DFT results

- Sb3Te2Se2 in C2/m: r2SCAN+rVV10 formation enthalpy -0.13 eV per atom
- Ca2CrVO7 in Cm: r2SCAN+U formation enthalpy -2.69 eV per atom